DFT results

crystal  space group  system  functional  remark  result
amorphous In-Ga-Zn oxide (In:Ga:Zn = 2:1:1)  -  O atom (bonded to 2 In and 2 Zn; 3.22 Å from the defect) at interstitial H (charge -1; as H on metal; nearest metals In at 1.8 Å, In at 2.3 Å, Zn at 2.4 Å, Zn at 3.0 Å and Zn at 3.1 Å)  LAK on r2SCAN geometries  such values missed their lab check; a learned potential made the glass; usually not the lowest form at this charge; the sign means little, as η is near 1  quadrupole coupling C_Q of ¹⁷O -1.61 MHz
gas-phase ion-pair process e⁻ + C2H5 → CH3⁺ + CH2⁻ + e⁻  -  parent molecule: ethyl radical  PBE0-D3(BJ)//ωB97X-D3(BJ)  not checked against measurements  thermochemical threshold energy at 0 K 13.70 eV
surface dissociation step AlClI2* + * → AlClI* + I* on Al/Co-terminated CoAl(110)  -  -  harmonic transition-state theory on rev-vdW-DF2  this method missed its lab check on barriers; an adsorbate has partly split  log10 of the forward rate constant in s⁻¹ (200 °C) 10.9; log10 of the forward rate constant in s⁻¹ (300 °C) 11.2; log10 of the forward rate constant in s⁻¹ (400 °C) 11.4
gaseous ZnCp  -  name: (cyclopentadienyl)zinc  ωB97M-V//ωB97X-D3(BJ)  not checked against measurements  vertical ionization energy 7.82 eV; adiabatic ionization energy 7.47 eV; vertical electron affinity 1.21 eV; adiabatic electron affinity 1.81 eV; anion vertical detachment energy 2.75 eV
Al,V-codoped polar orthorhombic HfO2 (Pca2₁) with 3.12% Al and 3.12% V on the cation sites  -  fully relaxed (zero stress), one Hf30AlVO64 SQS realization, single ferroelectric domain, Voigt axes 1 ∥ long lattice vector and 3 ∥ P counted from fluorite  r2SCAN+rVV10  not checked against measurements  piezoelectric constant d33 -1.9 pm/V; piezoelectric constant d31 -6.7 pm/V; piezoelectric constant d32 -1.5 pm/V; piezoelectric constant d15 -6.0 pm/V; piezoelectric constant d24 9.2 pm/V; piezoelectric constant d33,f of a clamped film (along c) -4.03 pm/V
fragmentation CH2NH2(a) → CH2(a) + NH2(a) on (10-11)-oriented ε-TaN with nitrogen termination  -  -  optB88-vdW//rev-vdW-DF2  the same calculation in rev-vdW-DF2 missed its lab check  activation barrier from the adsorbed reactant 0.96 eV
SiO2 (amorphous, dried, strained and exposed Si, free OH: 1.4/nm²)  -  O atom (bonded to C, and to Si of the surface) of intact adsorbed HCOOH, surface concentration Γ = 0.69 nm⁻²  HSE06 ΔSCF on r2SCAN+rVV10 geometries  not checked against measurements; one small patch, and a learned potential made the glass; the surface is metastable, as it has a lower form; at best metastable, as a reacted form is lower; less sure, as electrons probably drifted into a level that the hole pulls down  core-level O 1s binding-energy shift (relative to O bonded to C in gaseous HCOOH) 2.15 eV
4H-carborundum  -  iron-for-silicon substitution (Fe(Si)), 4H polytype, charge 0, spin 2, on the hexagonal site of Si, about Cs symmetry, nucleus: Fe with 4 C at 1.98 Å, part of the defect and with the most spin  DD-PBE0 on HSE06 geometries  transition-metal guests' couplings missed their lab check; the orbital term is left out, and may be large  isotropic ⁵⁷Fe hyperfine coupling a -9.17 MHz; axial ⁵⁷Fe hyperfine coupling b (A∥ = a + 2b) -2.13 MHz
amorphous HfO2 surface with an OH density of 6.7 nm⁻²  -  reaction C6H12BO3* + H* → C6H13BO3 at a full inhibitor layer of pinacolborane (bound by HBpin + H* → BC6H12O2* + H2; 3.3 per nm²), simulation cell cross-section 1.19 nm²  ωB97M-V//r2SCAN+rVV10  r2SCAN+rVV10 missed its lab check on layers' densities and losses; one patch of a glass that a learned potential made  activation barrier 1.21 eV; reaction energy (to the adsorbed products) 0.74 eV; reaction energy (to the separated products) 2.40 eV; desorption energy of the gaseous product 1.66 eV
2H-MoSe2:Br (P63/mmc, 6.25% Se-site substitution, [Br] = 2.0×10²¹ cm⁻³)  -  neutral dopants periodically arranged in the layered bulk, cell fixed to the undoped r2SCAN+rVV10 one, spin-orbit interaction omitted  LAK on r2SCAN+rVV10 geometries  not checked against measurements  theoretical band gap of the undoped host 1.062 eV
the gas-phase dissociation SeCl(NH2)⁻ (in loosely held pieces) → SeCl⁻ + NH2  -  -  ωB97M-V//ωB97X-D3(BJ)  not checked against measurements  dissociation energy at 0 K 1.95 eV
orthorhombic LuPd2Si  Pnma  r2SCAN-relaxed structure, c < b < a  r2SCAN + Boltzmann transport with a constant mean free path  this method missed its lab check; the bands' parts of the mean Hall coefficient nearly cancel, so unequal scattering could change even its sign; so anisotropic that a polycrystal's value can lie far from the mean  ordinary weak-field Hall coefficient at 295 K (negative if electron-like) (field along a) -3.48 ×10⁻¹⁰ m³/C; ordinary weak-field Hall coefficient at 295 K (negative if electron-like) (field along b) -3.69 ×10⁻¹⁰ m³/C; ordinary weak-field Hall coefficient at 295 K (negative if electron-like) (field along c) -6.70 ×10⁻¹⁰ m³/C; ordinary weak-field Hall coefficient at 295 K (negative if electron-like) (averaged over directions) -4.62 ×10⁻¹⁰ m³/C
amorphous oxide with a metal composition of In:Ga:Zn = 10:1:1  -  O atom (bonded to 4 In; 3.03 Å from the defect) at interstitial H (charge -1; as a hydroxyl; nearest metals Zn at 2.3 Å, Ga at 2.4 Å, In at 2.6 Å, In at 2.6 Å and In at 2.9 Å)  r2SCAN meta-GGA  not checked against measurements; a learned potential made the glass; it may ionize in a larger cell; metals trap two of the electrons, and in HSE06 such forms are almost never as stable as charge +1; includes a lasting rearrangement of the glass; without the cell's charged background, about 0.2 eV higher per unit of positive charge; with the core hole its sign may differ  initial-state O 1s binding-energy shift (relative to its element's mean in the defect-free film) 0.32 eV; initial-state O 1s binding-energy shift (relative to the same atom without the defect) 0.26 eV
bare α-Al2O3(0001)  -  ligand transfer O* + NbCl5 → O-NbCl4* + Cl*, which hands Cl to a top Al atom (originally bonded to 3 O), 1.37 nm² cell  r2SCAN+rVV10  -  zero-point correction to the activation barrier (from the adsorbed state) -0.01 eV; zero-point correction to the transition-state energy (relative to the separated reactants) 0.01 eV; zero-point correction to the adsorption energy before reaction 0.02 eV; zero-point correction to the reaction energy (from the separated reactants to the product) 0.01 eV
amorphous oxide with a metal composition of In:Ga:Zn = 1:3:6  -  O atom (bonded to 3 Zn at 1.83 to 1.96 Å), defect-free, melt-quenched sample 1  LAK on r2SCAN geometries  such values missed their lab check; a learned potential made the glass  quadrupole coupling C_Q of ¹⁷O 4.12 MHz
transition state of the gas-phase protolysis Ir(Me-amd)(CO)2 + N2H4 → Ir(NH2NH)(CO)2 + HMe-amd  -  singlet path; HMe-amd: N,N'-dimethylacetamidine, Me-amd: N,N'-dimethylacetamidinate  ωB97X-D3(BJ)  -  H-N distance (forming bond) 1.27 Å; H-N Mayer bond order (forming bond) 0.50
La-doped wurtzite AlN with La on 8.33% of cation sites  -  film orientation (0001), biaxial strain +2%, one Al44La4N48 SQS, switching path: uniform, via layered hexagonal  HSE06 on r2SCAN+rVV10 geometries  not checked against measurements  switching barrier 318.2 meV per formula unit
amorphous InGaZnO4  -  O atom (bonded to 1 In, 2 Ga and 1 Zn; 3.48 Å from the defect) at interstitial H (charge +1; as a hydroxyl; nearest metals Zn at 2.5 Å, In at 2.6 Å, Ga at 3.0 Å, In at 3.0 Å and In at 3.2 Å)  r2SCAN meta-GGA  such values missed their lab check; a learned potential made the glass; includes a lasting rearrangement of the glass  quadrupole coupling C_Q of ¹⁷O 2.89 MHz; field-gradient asymmetry η 0.87
isolated neutral Mg–S diatomic system  -  lowest state found, head-on (180° c.m. scattering), c.m. energies  scalar-relativistic LDA  not checked against measurements  distance of closest approach (at 1000 eV) 0.3868 Å; distance of closest approach (at 3000 eV) 0.2361 Å
amorphous Si3N4 film surface with NH2 and NH site densities of 4.3 and 4.3 nm⁻², respectively  -  reaction [C4H10N]H* + RuO4 → [C4H10N]ORuO2(OH)* at a full inhibitor layer of butylamine (bound by BuNH2 → C4H11N*; 1.7 per nm²), simulation cell cross-section 1.16 nm²  optB88-vdW//r2SCAN+rVV10  not checked against measurements; its edge-sharing tetrahedra may be unusually reactive; its electronic state is in doubt; one patch of a glass that a learned potential made; the adsorbed precursor is ionized, so this holds only at about one per cell; the slab has a lower form  activation barrier (from the adsorbed state) 1.05 eV
*MoH(CO)2 → *Mo(CO)2 + *H over Mo(110)  -  -  r2SCAN+rVV10//rev-vdW-DF2  the same calculation in rev-vdW-DF2 missed its lab check  activation barrier from the adsorbed reactant 0.23 eV
diamond cubic Si  Fd-3m  Al on Si's site next to B on Si's site, charge -1, C3v symmetry, local vibrational mode: the only one, 2-fold degenerate  r2SCAN meta-GGA  a nearby empty level may soften the modes too much  isotope shift of the harmonic wavenumber (¹⁰B in place of ¹¹B at the defect's B) 25.0 cm-1
adsorbed MoO2Cl2 on the Si0.5Ge0.5(100)-2×1 surface with singly Cl-terminated dimers (one Cl per dimer atom)  -  molecular adsorbate, areal density 0.82 nm⁻²  HSE06-D3//r2SCAN+rVV10  not checked against measurements; one random arrangement of the alloy; at best metastable, as a reacted form is lower in r2SCAN+rVV10  adsorption energy (negative if bound) -0.48 eV
reaction Ir(MeCp)(chd)(g) + 63/2 H2O2(g) → Ir(s) + 12 CO2(g) + 39 H2O(g)  -  chd: 1,3-cyclohexadiene  RPBE//rev-vdW-DF2  this method missed its lab check, putting depositions too far uphill  electronic reaction energy -100.78 eV; reaction free energy with each gas at 1 bar (200 °C) -113.42 eV; reaction free energy with each gas at 1 bar (300 °C) -115.92 eV; reaction free energy with each gas at 1 bar (400 °C) -118.35 eV